crystal & case & functional & remark & result \\
\hline
4H-SiC & $\mathrm{As_{Si}}$–$\mathrm{F_{C}}$ pair, 4H polytype, charge +1, spin 1/2, on the hexagonal site of Si and the quasi-cubic site of C, about C1 symmetry, nucleus: C with 4 Si at 1.87 to 1.89 Å, 4.62 Å from the atom with the most spin & r2SCAN on HSE06 geometries & in a test radical the isotropic part was over 25% off the all-electron value & isotropic ¹³C hyperfine coupling a 22.7 MHz; axial ¹³C hyperfine coupling b (A∥ = a + 2b) 1.07 MHz \\
diamond (C) & $\mathrm{Cd_{C}}$, charge -1, spin 1/2, about C3v symmetry, nucleus: C with 4 C at 1.52 to 1.55 Å, 2.29 Å from the atom with the most spin, mean of 3 alike & PBEsol on HSE06 geometries & a mean over unlike nuclei or directions & isotropic ¹³C hyperfine coupling a 25.4 MHz; axial ¹³C hyperfine coupling b (A∥ = a + 2b) 3.50 MHz; net spin on the atom (in its Voronoi cell) 0.028 electrons \\